Simulation summary

crystal  system  method  remark  result
Mo(110), with half a layer of O in threefold hollows (2×1)  C atom (in CH3S; bonded to 3 H and S) of reacted MeSH (split into CH3S (on Mo) and H (on Mo)), coverage 0.89 per nm²  r²SCAN ΔSCF on r²SCAN+rVV10 geometries  its lab check passed, but had no case like this; other products may be lower  E_B(C 1s) (E_F = 0, calibrated to one experimental line) 284.55 eV
amorphous HfO2 bearing 6.7 OH groups per square nanometer  C atom (bonded to 3 H and N; one of 3 alike) of intact adsorbed NMe3, coverage 0.84 per nm²  PBEsol ΔSCF on r²SCAN+rVV10 geometries  its lab check passed, but had no case like this; one small patch, and a learned potential made the glass  E_B(C 1s) (adsorbate-free surface E_vac = 0, calibrated to one experimental line) 290.26 eV